Computed values

## CHCHCHCHCH adsorbate on Ir(100)
RPBE//rev-vdW-DF2 results
remark: the same calculation in rev-vdW-DF2 missed its lab check; some starts fell apart, so it may be short-lived
formation energy (against CH4(g) and H2(g)): 5.18 eV